MACE-MPA-0 (machine-learned potential) run on Ge2SSeTe2 [Imm2] (remark: doubtful: it relaxed to a cell whose proportions differ from the given one's by over 8%) finished: atomic volume = 26 A^3/atom